Simulation summary

Compound  Case  Method  Remark  Result
vacant O site with 2 N occupying 2 adjacent O sites, near the amorphous Al2O3/amorphous In3GaZn2O8 interface  a-In3GaZn2O8 side of interface 1, d = 0.4 Å  HSE06  one site in one model; involves a charge at which two N have bonded as N2 or its anion; includes a wider rearrangement of the stack; an unsure charge correction; this method missed its lab check  thermodynamic charge-state transition energy (+6/+5) measured from the valence band top of amorphous In3GaZn2O8 1.24 eV
substitutional N on an O site near the amorphous HfO2/amorphous In3GaZn2O8 interface  a-In3GaZn2O8 side of interface 1, d = 0.5 Å  TASK  one site in one model; a metastable level in HSE06; the glass itself may hold the carrier; includes a wider rearrangement of the stack; its depth differs with its charge; the same calculation in HSE06 missed its lab check  thermodynamic charge-state transition energy (+5/+4) measured from the valence band top of amorphous In3GaZn2O8 1.14 eV; thermodynamic charge-state transition energy (+4/+3) measured from the valence band top of amorphous In3GaZn2O8 0.14 eV